Compound & Space group & System & Functional & Result & lab value \\
\hline
delafossite PdCoO$_2$ & - & - & DFT-r2SCAN & DOS near E$_F$ (about ±0.2 eV) 0.122 states/eV per atom & - \\
ordered Ge$_{0.5}$Si$_{0.5}$C & R3m, No. 160 & at 1.5 GPa & rev-vdW-DF2 & DOS near E$_F$ (about ±0.2 eV) 0.172 states/eV per atom & - \\
HfIr$_2$Cu & P4/mmm, No. 123 & - & DFT-r2SCAN & DOS near E$_F$ (about ±0.2 eV) 0.818 states/eV per atom; mean Fermi velocity ⟨v$_F$⟩ 3.118 10⁵ m/s; G$_{VRH}$ 110.6 GPa; Hill-averaged Young's modulus 288.8 GPa; C11 361.4 GPa; C12 175.4 GPa & - \\
Pt$_2$CoAl$_3$ & P4/mmm, No. 123 & - & DFT-HSE06 & DOS near E$_F$ (about ±0.2 eV) 0.215 states/eV per atom & - \\
Mo$_8$Cr & I4/mmm, No. 139 & +2% biaxial strain in the (001) plane & DFT-PBEsol & DOS near E$_F$ (about ±0.2 eV) 0.664 states/eV per atom; average of the two in-plane principal stresses (tension taken as positive) 10.38 GPa & - \\
Ti4Ru & I4/m & - & DFT-r2SCAN & DOS near E$_F$ (about ±0.2 eV) 1.256 states/eV per atom & - \\
HfTaCoSi$_2$ & I$\bar{4}$m2, No. 119 & - & MN12-SX & DOS near E$_F$ (about ±0.2 eV) 0.414 states/eV per atom; degree of spin polarisation around E$_F$ 15.22 %; largest on-site spin moment 1.831 μ_B & - \\
Mg2B3 & C2/m & - & DFT-PBEsol & DOS near E$_F$ (about ±0.2 eV) 0.430 states/eV per atom & - \\
ordered GeSSe$_{0.5}$Te$_{0.5}$ & Cm, No. 8 & at 1 GPa & mBEEF & DOS near E$_F$ (about ±0.2 eV) 0.312 states/eV per atom & - \\
Ge$_2$Te & Cmcm, No. 63 & - & HSE12s & DOS near E$_F$ (about ±0.2 eV) 0.071 states/eV per atom & - \\
D022 VPt3 & I4/mmm & -3% uniaxial strain along [001], other dimensions held & DFT-r2SCAN & DOS near E$_F$ (about ±0.2 eV) 0.782 states/eV per atom; mean Fermi velocity ⟨v$_F$⟩ 3.781 10⁵ m/s; degree of spin polarisation around E$_F$ 45.14 %; largest on-site spin moment 1.215 μ_B; ΔE vs. the undeformed cell 17.14 meV atom⁻¹; uniaxial stress (tension positive) -12.47 GPa & unstrained VPt3 (phase not stated): ordered moment = 1 μB (for V, 1.7 K, atomically ordered) \\
WSe2 & R-3m & - & GFN1-xTB (tight binding) & DOS near E$_F$ (about ±0.2 eV) 0.249 states/eV per atom & - \\